HISS gives the (100) facet of K₂TlPO₄ [Imm2, no. 44] (8.5 Å slab) a computed smallest direct gap of 4.010 eV.

mTASK predicts that the (101) facet of Rb₂PdI₆ (rubidium hexaiodopalladate(IV)) [I4/m, no. 87] (19.0 Å slab) has a computed smallest direct gap of 1.004 eV.

PBEsol predicts that the (100) surface of CsH2I [Pmmn] (10.8 Å film) has a computed smallest direct gap of 4.148 eV.

r2SCAN predicts that the (11-20) facet of In₂Al₂PAs₃ [P3m1, no. 156] (8.2 Å slab) has a computed smallest direct gap of 1.861 eV.

r2SCAN+rVV10 predicts that a sheet of MgGeF4 [P1] (1 layer) has a computed smallest direct gap of 5.973 eV.

r2SCAN gives the (010) surface of In3GaPAs3 [Cm] (4.2 Å film) a computed smallest direct gap of 2.106 eV.

HSE06 predicts that the (100) facet of PbFCl-type BaFI (4.6 Å slab) has a computed smallest direct gap of 5.104 eV.

TASK predicts that MgCdS₂ [Pmc2₁, no. 26] has a computed smallest direct gap of 3.977 eV.